Simulation summary

Calculations on an O vacancy with added H near the interface of amorphous Al2O3 on β-Ga2O3(-201) (5.0 Å into the amorphous Al2O3 from interface 1) with r²SCAN (remark: one site in one model; a lower structure may be missing; the passivant doesn't stay bonded at the defect; not checked against measurements) yield a binding energy (positive if bound) relative to interstitial H 5.3 Å into the amorphous Al2O3 (Fermi level at the VBM of β-Ga2O3) of -1.28 eV and a binding energy (positive if bound) relative to interstitial H 5.3 Å into the amorphous Al2O3 (Fermi level at mid-gap of β-Ga2O3) of -1.28 eV.